{"formula": "reconstructed amorphous InGaZnO4 with OH, then OH replaced by Br at 1.7 per nm²", "case": "recoil ejection of Br from the surface, momentum imparted along the outward normal to Br lying 0.85 Å below the uppermost atom and held to the surface by 1 Br-Ga bond, 1.16 nm² surface cell at 0 K", "xc": "r2SCAN molecular dynamics", "remark": "not checked against measurements; a learned potential made the glass; from the kinematics of one elastic head-on hit from behind, so not a sputtering threshold", "minimum He ion energy needed to transfer the threshold recoil energy [eV]": 27.1, "minimum Ne ion energy needed to transfer the threshold recoil energy [eV]": 7.65, "minimum Ar ion energy needed to transfer the threshold recoil energy [eV]": 5.54, "minimum Kr ion energy needed to transfer the threshold recoil energy [eV]": 4.93, "minimum Xe ion energy needed to transfer the threshold recoil energy [eV]": 5.24, "min. e-beam energy for threshold recoil [keV]": 156}
{"formula": "a-SiO2 (normal density, bond-switching model)", "case": "one HF molecule, energetically preferred site in one glass model, centered 2.63 Å from the nearest atom of the unperturbed network, closest approach H–O at 1.70 Å", "xc": "r2SCAN on r2SCAN+rVV10 geometries", "remark": "not checked against measurements; the glass is a bond-switching model", "E_sol (vs. free gas, < 0 if bound) [eV]": -0.45}
{"formula": "the reaction Ni(CH2CHCH)* → Ni* + CH2CHCH* on Al-terminated NiAl(100)", "xc": "RPBE//rev-vdW-DF2", "remark": "this method puts whole depositions too far uphill", "ΔE of reaction with adsorbates at infinite separation [eV]": -0.01}
{"formula": "solid Ga2(C7H16NO)2(tBu)4 (C7H16NO has SMILES CC(C)(C)NCCC[O-])", "case": "molecular crystal, space group C2/c, 4 formula units per primitive cell, an ordered model of a disordered crystal", "xc": "rev-vdW-DF2", "Ga-O bond length (avg.) [Å]": 1.989, "Ga-C bond length (avg.) [Å]": 2.026, "nearest H–H distance between neighbouring molecules [Å]": 2.20, "minimum intermolecular C–H distance [Å]": 2.81, "nearest C–C distance between neighbouring molecules [Å]": 3.59}
{"formula": "TiN(111)/o-Hf0.5Zr0.5O2/TiN(111) capacitor with 5.6 excess O atoms/nm²", "case": "added O atom (bonded to 1 Hf at 2.04 Å and 3 Ti at 2.13 to 2.15 Å; 1.2 Å outside the electrode's outer plane that the polarization points towards) at interstitial O (1.2 Å outside the electrode's outer plane that the polarization points towards) in a stack", "xc": "PBEsol ΔSCF on r2SCAN geometries", "remark": "atoms' shifts narrowly missed their lab check; one small model of the interface; the oxide has a head-to-head domain wall; includes a wider rearrangement of the stack; atoms move off their sites; the oxide's binding energies are probably too high", "O 1s CEBE (zero at EF, scale calibrated to one measured line) [eV]": 531.42}
{"formula": "adsorbate-free GaAs(110)", "case": "etch step ClF3(g) → ClF (on 1 As) + 2 F (each on 1 Ga) (ClF3 breaking its Cl-F bond), 1.35 nm² surface cell", "xc": "r2SCAN+rVV10", "remark": "a lower product lies off this path", "Δμz per cell (surface with adsorbed products − initial surface, z pointing out of the surface) [e Å]": -0.33}
{"formula": "a-InZnO (In:Zn = 2:1)", "case": "Zn atom (bonded to 4 O; 4.00 Å from the defect) at an O vacancy (charge 0; the missing O was bonded to 4 In; nearest metals In at 1.4 Å, In at 2.0 Å, In at 2.4 Å, In at 2.8 Å and Zn at 3.7 Å)", "xc": "LAK on r2SCAN geometries", "remark": "such values missed their lab check; a learned potential made the glass", "C_Q (e²qQ/h) of ⁶⁷Zn [MHz]": 22.0}
{"formula": "ordinary near-interface As–As bond in Al2O3/GaAs(001) (As-terminated substrate)", "case": "1.0 Å into the GaAs from interface 1, the upper As-terminated (001) face of GaAs against Al2O3, at a site bonded to 1 As + 2 Ga", "xc": "TASK", "remark": "one site in one model; the same calculation in HSE06 missed its lab check", "thermodynamic charge-state transition energy (0/-1) from the valence band top of GaAs [eV]": 1.45}